| formula | system | theory | remark | result |
|---|---|---|---|---|
| aqueous Nb-O scission with the HF/H3O⁺ pair as the etchant (NbO(OH)2-ONbO(OH)2 cluster for Nb2O5) | with 3 extra waters treated explicitly, 1 mol L⁻¹ preassembled etchant, metal first coordinates the incoming group | PBE0-D3(BJ)/SMD//B3LYP-D4 | this method missed its lab check; the metal has fewer neighbors than in many solids, so may react far more easily than its film; the metal may hold too few waters; ωB97M-V's barriers on metals are below measured ones; forms with a further bridge, which can be much lower, were left out | Δ‡G at 25 °C (greatest increase from the reactants or any preceding local minimum) 28.6 kJ/mol; log10 of the pseudo-first-order Eyring rate constant per bond in s⁻¹ at 25 °C and 1 mol/L preassociated etchant 7.8 |
| aqueous silicon–carbon bond hydrolysis facilitated by 1,2-diaminoethane in the Si(OSiH3)3–CH3 cluster representing a low-κ organosilicate | extra explicit waters: 3, etchant: 1 M, mechanism: associative | PBE0-D3(BJ)/SMD//B3LYP-D4 | this method missed its lab check | Δ‡G at 25 °C (greatest increase from the reactants or any preceding local minimum) 153.7 kJ/mol; log10 of the pseudo-first-order Eyring rate constant per bond in s⁻¹ at 25 °C and 1 mol/L etchant -14.1 |
| Si–N bond cleavage in the silicon nitride cluster model Si(NH2)3-NHSiH3 by HF with HCl in aqueous solution | associative mechanism, not the lowest pathway located, 3 additional explicit waters, preformed etchant complex at 1 mol/L | r²SCAN-D4/SMD//B3LYP-D4 | this method missed its lab check; ωB97M-V's Si-N barriers are far below those from measured etch rates | Δ‡G at 25 °C (greatest increase from the reactants or any preceding local minimum) 54.3 kJ/mol |
| aqueous cleavage of the Hf-O bond of Hf(OH)3-OZr(OH)3 (a cluster model of doped or mixed HfO2) by HF with H3O⁺ | 3 further explicit waters, etchant at 1 mol/L, its parts already together, a second alternative to the lowest path found, a path on which the metal first binds the new group | PBE0-D3(BJ)/SMD//B3LYP-D4 | this method missed its lab check; the metal has fewer neighbors than in many solids, so may react far more easily than its film; the metal may hold too few waters; ωB97M-V's barriers on metals are below measured ones; forms with a further bridge, which can be much lower, were left out | Δ‡G at 25 °C (greatest increase from the reactants or any preceding local minimum) 68.9 kJ/mol |
| Si–O bond scission in SiF3-OSi(OH)F2, a molecular model of SiO2, via acidic hydrolysis with H3O⁺ in water | 3 additional H2O treated explicitly, etchant at 1 mol dm⁻³, associative route as a second alternative to the lowest found | LC-ωPBE-D3(BJ)/SMD//B3LYP-D4 | this method missed its lab check; probably too high, as the hydronium must stay beside the bond | Δ‡G at 25 °C (greatest increase from the reactants or any preceding local minimum) 78.1 kJ/mol |
| Ge–F hydrolysis of [GeF4-F]⁻ (aq, HF-assisted) | extra explicit waters: 3, etchant: 1 M, mechanism: associative | r²SCAN-D4/SMD//B3LYP-D4 | this method missed its lab check | Δ‡G at 25 °C (greatest increase from the reactants or any preceding local minimum) 57.5 kJ/mol; log10 of the pseudo-first-order Eyring rate constant per bond in s⁻¹ at 25 °C and 1 mol/L etchant 2.7 |
| the aqueous cleavage of the Si-N bond of Si(NHSiH3)2(OH)-NHSiH3 (a cluster model of silicon nitride) by water | 3 further explicit waters, in pure water, direct path with no adduct | ωB97M-V/SMD//B3LYP-D4 | this method missed its lab check; ωB97M-V's Si-N barriers are far below those from measured etch rates | Δ‡G at 25 °C (greatest increase from the reactants or any preceding local minimum) 100.0 kJ/mol; log10 k (Eyring, per bond, k in s⁻¹, 25 °C, pure water) -4.7 |
| aqueous Si(OH)2F-OSiH3 + HCl reaction (Si–O cleavage, SiO2 cluster model) | associative mechanism, not the lowest pathway located, 3 additional explicit waters, preformed etchant complex at 1 mol/L | PBE0-D3(BJ)/SMD//B3LYP-D4 | this method missed its lab check | Δ‡G at 25 °C (greatest increase from the reactants or any preceding local minimum) 95.1 kJ/mol |
| reaction in which H2O2 oxidises the Ge–Ge bond of the germanium model fragment GeH(OH)2-GeH3 in an aqueous medium | extra explicit H2O: 3, etchant: 1 mol/L, reaction type: multistep oxidation | LC-ωPBE-D3(BJ)/SMD//B3LYP-D4 | this method missed its lab check; a lower path may exist; ωB97M-V's barriers for Ge and SiGe are far above those from measured etch rates | Δ‡G at 25 °C (greatest increase from the reactants or any preceding local minimum) 162.3 kJ/mol; log10 of the pseudo-first-order Eyring rate constant per bond in s⁻¹ at 25 °C and 1 mol/L etchant -15.6 |
| aqueous GeH(GeH3)2–H + H2O reaction (Ge–H cleavage, germanium cluster model) | 2 additional explicit water molecules, pure water, direct pathway without an adduct | ωB97M-V/C-PCM//B3LYP-D4 | this method missed its lab check; ωB97M-V's barriers for Ge and SiGe are far above those from measured etch rates | Δ‡G at 25 °C (greatest increase from the reactants or any preceding local minimum) 262.2 kJ/mol; log10 k (Eyring, per bond, k in s⁻¹, 25 °C, pure water) -33.1 |
| the aqueous cleavage of the Si-O bond of Si(OSi(OH)3)2F-OSi(OH)3 (a cluster model of SiO2) by HF2⁻ | 3 further explicit waters, etchant at 1 mol/L, associative path | ωB97M-V/C-PCM//B3LYP-D4 | this method missed its lab check | Δ‡G at 25 °C (greatest increase from the reactants or any preceding local minimum) 58.0 kJ/mol; log10 of the pseudo-first-order Eyring rate constant per bond in s⁻¹ at 25 °C and 1 mol/L etchant 2.6 |
| aqueous reaction of HCl with Si(NH2)2F–NHSiH3 (a molecular model of silicon nitride) to cleave the Si–N linkage | explicit solvation by 3 extra waters, 1 molar etchant in preassociated form, associative channel | PBE0-D3(BJ)/SMD//B3LYP-D4 | this method missed its lab check; probably overstates the barrier, as another protonated group would leave first; ωB97M-V's Si-N barriers are far below those from measured etch rates | Δ‡G at 25 °C (greatest increase from the reactants or any preceding local minimum, counting those off the path) 113.7 kJ/mol; log10 of the pseudo-first-order Eyring rate constant per bond in s⁻¹ at 25 °C and 1 mol/L preassociated etchant -7.1 |
| aqueous oxidation of the Si-Si bond of SiH2(OH)-SiH2PH2 (a cluster model of phosphorus-doped silicon) by H2O2 | 3 additional explicit waters, etchant concentration 1 mol L⁻¹, via a stepwise oxidation mechanism, not the lowest route located | LC-ωPBE-D3(BJ)/SMD//B3LYP-D4 | this method missed its lab check | Δ‡G at 25 °C (greatest increase from the reactants or any preceding local minimum) 120.9 kJ/mol |
| the aqueous cleavage of the Si-O bond of SiF2-O in the ring SiF2O(SiH2O)2 (a cluster model of strained SiO2) by HF2⁻ | 3 further explicit waters, etchant at 1 mol/L, an alternative to the lowest path found, associative path | PBE0-D3(BJ)/SMD//B3LYP-D4 | this method missed its lab check | Δ‡G at 25 °C (greatest increase from the reactants or any preceding local minimum) 30.6 kJ/mol |
| hydrolysis of the Si–C bond in SiF3-CH2SiH3 (a cluster model of SiC or SiCO) by water in aqueous solution | model with 3 extra explicit waters, reacting associatively in pure water | r²SCAN-D4/SMD//B3LYP-D4 | this method missed its lab check | Δ‡G at 25 °C (greatest increase from the reactants or any preceding local minimum) 131.9 kJ/mol; log10 k (Eyring, per bond, k in s⁻¹, 25 °C, pure water) -10.3 |
| aqueous cleavage of the Si-Si bond of SiH2(OH)-SiH2BH3⁻ (a cluster model of boron-doped silicon) by OH⁻ | extra explicit waters: 3, etchant: 1 M, mechanism: associative | ωB97M-V/C-PCM//B3LYP-D4 | this method missed its lab check; continuum solvation is poor at so high a charge; B3LYP-D4 and ωB97M-V disagree, so the saddle may be misplaced | Δ‡G at 25 °C (greatest increase from the reactants or any preceding local minimum) 91.3 kJ/mol; log10 of the pseudo-first-order Eyring rate constant per bond in s⁻¹ at 25 °C and 1 mol/L etchant -3.2 |
| reaction Si(OH)3-OGa(OH)2(H2O) + HF (aqueous Si–O cleavage, Ga silicate cluster model) | extra explicit waters: 3, etchant: 1 M, mechanism: associative | PBE0-D3(BJ)/SMD//B3LYP-D4 | this method missed its lab check; the metal has fewer neighbors than in many solids, so may react far more easily than its film; the metal may hold too few waters; forms with a further bridge, which can be much lower, were left out | Δ‡G at 25 °C (greatest increase from the reactants or any preceding local minimum) 54.4 kJ/mol; log10 of the pseudo-first-order Eyring rate constant per bond in s⁻¹ at 25 °C and 1 mol/L etchant 3.3 |
| hydrolysis of the Si–C bond in Si(OH)3-CH2SiH3 (a cluster model of SiC or SiCO) by water in aqueous solution | no further explicit waters, etchant at 1 mol/L, direct path with no adduct | PBE0-D3(BJ)/SMD//B3LYP-D4 | this method missed its lab check | Δ‡G at 25 °C (greatest increase from the reactants or any preceding local minimum) 196.8 kJ/mol; log10 k (Eyring, per bond, k in s⁻¹, 25 °C, pure water) -21.7 |
| the aqueous cleavage of the Ge-Ge bond of Ge(GeH3)F2-GeH3 (a cluster model of germanium) by HF2⁻ | 3 further explicit waters, etchant at 1 mol/L, associative path | ωB97M-V/C-PCM//B3LYP-D4 | this method missed its lab check; the vibrations don't confirm a saddle; B3LYP-D4 and ωB97M-V disagree, so the saddle may be misplaced; ωB97M-V's barriers for Ge and SiGe are far above those from measured etch rates | Δ‡G at 25 °C (greatest increase from the reactants or any preceding local minimum) 121.9 kJ/mol; log10 of the pseudo-first-order Eyring rate constant per bond in s⁻¹ at 25 °C and 1 mol/L etchant -8.6 |
| reaction of the HF2⁻ anion with Si(GeH3)(OH)2–GeH3 (model compound for SiGe) that cleaves the Si–Ge linkage in water | extra explicit waters: 3, etchant: 1 M, mechanism: associative | ωB97M-V/C-PCM//B3LYP-D4 | this method missed its lab check; ωB97M-V's barriers for Ge and SiGe are far above those from measured etch rates | Δ‡G at 25 °C (greatest increase from the reactants or any preceding local minimum) 50.4 kJ/mol; log10 of the pseudo-first-order Eyring rate constant per bond in s⁻¹ at 25 °C and 1 mol/L etchant 4.0 |
| aqueous Si(OSiH3)2(OH)-OSiH3 + NH3 reaction (Si–O cleavage, SiO2 cluster model) | microsolvated by 3 extra waters, 1 mol/L etchant, associative route, not the most favorable path found | r²SCAN-D4/SMD//B3LYP-D4 | this method missed its lab check | Δ‡G at 25 °C (greatest increase from the reactants or any preceding local minimum) 113.9 kJ/mol |
| the aqueous cleavage of the Si-F bond of Si(OSiH3)2(OH)-F (a cluster model of fluorinated SiO2) by OH⁻ | 3 further explicit waters, etchant at 1 mol/L, an alternative to the lowest path found, associative path | ωB97M-V/SMD//B3LYP-D4 | this method missed its lab check | Δ‡G at 25 °C (greatest increase from the reactants or any preceding local minimum) 66.1 kJ/mol |
| aqueous cleavage of the Si-C bond of Si(OH)3-CH2NH2 (a cluster model of a low-k film, as made or after a plasma) by HF | extra explicit waters: 3, etchant: 1 M, mechanism: associative | ωB97M-V/C-PCM//B3LYP-D4 | this method missed its lab check | Δ‡G at 25 °C (greatest increase from the reactants or any preceding local minimum) 103.5 kJ/mol; log10 of the pseudo-first-order Eyring rate constant per bond in s⁻¹ at 25 °C and 1 mol/L etchant -5.3 |
| Si–O bond scission in Si(OH)3-OSi(OH)3, a molecular model of SiO2, via acidic hydrolysis with H3O⁺ in water | extra explicit waters: 3, etchant: 1 M, mechanism: associative | LC-ωPBE-D3(BJ)/SMD//B3LYP-D4 | this method missed its lab check; probably too high, as the hydronium must stay beside the bond | Δ‡G at 25 °C (greatest increase from the reactants or any preceding local minimum) 90.8 kJ/mol; log10 of the pseudo-first-order Eyring rate constant per bond in s⁻¹ at 25 °C and 1 mol/L etchant -3.1 |